Simulation summary

Al₂BeSiP₄ (I4̄, #82) (temperature: 300) was studied in Boltzmann equation in r2SCAN, where its r2SCAN direction-averaged lattice thermal conductivity κ_L at 300 K equals 83.3 W/(m·K), its lattice thermal conductivity along the least conductive direction at 300 K (BTE, r2SCAN) equals 76.53 W/(m·K), its max/min LTC anisotropy at 300 K (DFT-r2SCAN + BTE) equals 1.13, its r2SCAN BTE mode-averaged phonon linewidth normalized by frequency at 300 K equals 0.27 % and its off-diagonal fraction κ_OD/κ_L at 300 K (BTE, r2SCAN) equals 0.09 %.
Within Boltzmann equation in r2SCAN, MnZn₂S₃ (Imm2, #44) (temperature: 300) (remark: without scattering by spins) is found to have a r2SCAN direction-averaged lattice thermal conductivity κ_L at 300 K of 24.4 W/(m·K), a lattice thermal conductivity along the least conductive direction at 300 K (BTE, r2SCAN) of 23.09 W/(m·K) and a max/min LTC anisotropy at 300 K (DFT-r2SCAN + BTE) of 1.09.
Within Boltzmann equation in r2SCAN, Pd₃GeO₈ (R3̄m, #166) (temperature: 300) is found to have a r2SCAN direction-averaged lattice thermal conductivity κ_L at 300 K of 54.0 W/(m·K), a lattice thermal conductivity along the least conductive direction at 300 K (BTE, r2SCAN) of 53.23 W/(m·K), a max/min LTC anisotropy at 300 K (DFT-r2SCAN + BTE) of 1.04, a r2SCAN BTE mode-averaged phonon linewidth normalized by frequency at 300 K of 0.40 % and an off-diagonal fraction κ_OD/κ_L at 300 K (BTE, r2SCAN) of 0.00 %.
sodium erbium fluoride (NaErF₄) (P3, #143) (temperature: 300) was studied in Boltzmann equation in r2SCAN, where its r2SCAN direction-averaged lattice thermal conductivity κ_L at 300 K equals 2.2 W/(m·K), its lattice thermal conductivity along the least conductive direction at 300 K (BTE, r2SCAN) equals 2.00 W/(m·K), its max/min LTC anisotropy at 300 K (DFT-r2SCAN + BTE) equals 1.31 and its average frequency-normalised phonon broadening at 300 K at the r2SCAN level equals 3.7 %.
Mg₂SeS (P4̄m2, #115) (temperature: 300) was studied in Boltzmann equation in r2SCAN, where its r2SCAN direction-averaged lattice thermal conductivity κ_L at 300 K equals 20.9 W/(m·K), its lattice thermal conductivity along the least conductive direction at 300 K (BTE, r2SCAN) equals 17.77 W/(m·K), its max/min LTC anisotropy at 300 K (DFT-r2SCAN + BTE) equals 1.26, its r2SCAN BTE mode-averaged phonon linewidth normalized by frequency at 300 K equals 0.70 % and its off-diagonal fraction κ_OD/κ_L at 300 K (BTE, r2SCAN) equals 0.39 %.
Within Boltzmann equation in r2SCAN, PdBe₂O₃ (P4₂/mmc, #131) (temperature: 300) is found to have a r2SCAN direction-averaged lattice thermal conductivity κ_L at 300 K of 79.3 W/(m·K), a lattice thermal conductivity along the least conductive direction at 300 K (BTE, r2SCAN) of 30.67 W/(m·K), a max/min LTC anisotropy at 300 K (DFT-r2SCAN + BTE) of 3.38, a r2SCAN BTE mode-averaged phonon linewidth normalized by frequency at 300 K of 0.34 % and an off-diagonal fraction κ_OD/κ_L at 300 K (BTE, r2SCAN) of 0.48 %.
Within Boltzmann equation in r2SCAN, LiLuPt3Be13 (P3m1) (temperature: 300) is found to have a r2SCAN direction-averaged lattice thermal conductivity κ_L at 300 K of 5.78 W/(m·K), a lattice thermal conductivity along the least conductive direction at 300 K (BTE, r2SCAN) of 4.13 W/(m·K), a max/min LTC anisotropy at 300 K (DFT-r2SCAN + BTE) of 1.60, an average frequency-normalised phonon broadening at 300 K at the r2SCAN level of 1.2 % and an off-diagonal fraction κ_OD/κ_L at 300 K (BTE, r2SCAN) of 5.36 %.
In experiments on ZnS (cubic, F-43m), the thermal conductivity is 27 W/(m K) (single crystal, undoped). Within Boltzmann equation in r2SCAN, 4H-zinc sulfide (temperature: 300) is found to have a r2SCAN direction-averaged lattice thermal conductivity κ_L at 300 K of 30.9 W/(m·K), a lattice thermal conductivity along the least conductive direction at 300 K (BTE, r2SCAN) of 30.05 W/(m·K), a max/min LTC anisotropy at 300 K (DFT-r2SCAN + BTE) of 1.04, a r2SCAN BTE mode-averaged phonon linewidth normalized by frequency at 300 K of 1.83 % and an off-diagonal fraction κ_OD/κ_L at 300 K (BTE, r2SCAN) of 0.52 %.